First-principles data

orthorhombic mercury cadmium telluride HgCdTe$_2$ (Pmn2$_1$) by r²SCAN+rVV10 => 5p orbital population per Te atom (occupied states) 5.0, band center ε_5p − E$_{VBM}$ of occupied Te states -2.25 eV